1. Hf-Nb-Ni compound HfNbNi6 (space group P-6m2), (0001) surface plane: r2SCAN meta-GGA (remark: on the HfNi3 side of (0001), O next to Hf, H to Ni) E_ads(dissociated H2O, adjacent fragments, r2SCAN) -2.08 eV
2. Hf4C3 (hafnium carbide) (space group C2/m), (001) surface plane: r2SCAN meta-GGA (remark: on (001), O next to Hf, H to C) E_ads(dissociated H2O, adjacent fragments, r2SCAN) -3.15 eV
3. ZrTaC2 (zirconium tantalum carbide) (space group R-3m), (10-14) surface plane: r2SCAN meta-GGA (remark: on (10−14), O next to Zr, H to C) E_ads(dissociated H2O, adjacent fragments, r2SCAN) -1.00 eV
4. MgHf3N4 (space group Pm-3m), (100) surface: r2SCAN meta-GGA (remark: on the MgHfN2 side of (100), O next to Hf, H to N) E_ads(dissociated H2O, adjacent fragments, r2SCAN) -1.44 eV
5. Ti4C3N (space group Pm-3m), (100) surface plane: r2SCAN meta-GGA (remark: on the Ti2CN side of (100), O next to Ti, H to C) E_ads(dissociated H2O, adjacent fragments, r2SCAN) -0.67 eV
6. Mo2FeB2 (molybdenum iron boride) (space group P4/mbm), (201) surface plane: r2SCAN meta-GGA (remark: on (201), nearest to Fe and Mo) E_ads(dissociated H2O, adjacent fragments, r2SCAN) -1.13 eV
7. Sc3AsS (space group Pnma), (101) surface plane: r2SCAN meta-GGA (remark: on (101), next to Sc) E_ads(dissociated H2O, adjacent fragments, r2SCAN) -3.89 eV
8. YZr4N4 (yttrium zirconium nitride) (space group I4/m), (310) surface plane: r2SCAN meta-GGA (remark: on (310), O next to Y and Zr, H to N) E_ads(dissociated H2O, adjacent fragments, r2SCAN) -1.39 eV
9. In3TeS3 (space group I-43m), (100) surface plane: r2SCAN meta-GGA (remark: on (100), O next to In, H to S) E_ads(dissociated H2O, adjacent fragments, r2SCAN) 0.12 eV
10. D019 MoRh3, (0001) surface plane: r2SCAN meta-GGA (remark: on (0001), O next to Mo, H to Rh) E_ads(dissociated H2O, adjacent fragments, r2SCAN) -1.42 eV
11. TiWB (space group Cmcm), (010) surface: r2SCAN meta-GGA (remark: on the Ti side of (010), next to Ti) E_ads(dissociated H2O, adjacent fragments, r2SCAN) -2.90 eV
12. Hf-Co-Ni compound Hf2Co3Ni4 (space group C2/m), (001) surface plane: r2SCAN meta-GGA (remark: on (001), next to Hf and Ni) E_ads(dissociated H2O, adjacent fragments, r2SCAN) -2.28 eV